Calculated properties

crystal; space group; system; theory; remark; surface energy [J/m²]
Al₂GaRhSc₃Sn₂(010) surface; No. 38; slab thickness = 17.9 Å; r²SCAN; -; 1.1
MgRbSb(100) surface; No. 129; slab thickness = 21.8 Å; r2SCAN+D3(BJ); doubtful: it includes the strain energy of another functional's geometry; 0.5
Ca2Pd2Ga; C2/c; (010) surface, 5.6 Å film; GGA-PBEsol; -; 1.1
CuNi₂(001) surface; No. 15; slab thickness = 4.0 Å; r²SCAN; -; 1.8
Mg₂NiY(010) surface; No. 63; slab thickness = 9.9 Å; LDA; doubtful: it includes the strain energy of another functional's geometry; 1.0
Rh₈Sn(001) surface; No. 139; slab thickness = 5.8 Å; r²SCAN; -; 2.3
BaBrHO(010) surface; No. 62; slab thickness = 10.8 Å; PBEsol+D3; doubtful: it includes the strain energy of another functional's geometry; 0.5
Be₂MgS₅Zn₂(112̄0) surface; No. 160; slab thickness = 3.7 Å; HSE; -; 0.3
Fe5Co2Pt2Ni; P4mm; (110) surface, 3.8 Å film; r²SCAN; -; 2.3
alpha-uranium trioxide(101̄0) surface; No. 164; slab thickness = 16.3 Å; GGA-PBEsol; -; 0.7
Hf2Te; C2/m; (100) surface, 15.1 Å film; r²SCAN; -; 0.9
Ag₂AuSr(112̄0) surface; No. 160; slab thickness = 4.7 Å; PET-OMat-S (machine-learned potential); -; 0.6
MgS₃Sr₂(101̄0) surface; No. 164; slab thickness = 10.5 Å; PET-OMat-S (machine-learned potential); -; 0.8
CdHg2SeTe2; Cmc21; (100) surface, 13.5 Å film; r²SCAN; -; 0.1
SbTi₅(010) surface; No. 65; slab thickness = 13.0 Å; PET-MAD-S 1.6 (machine-learned potential); -; 2.3
Ga₄InP₅(100) surface; No. 119; slab thickness = 5.9 Å; PET-OMat-S (machine-learned potential); -; 0.7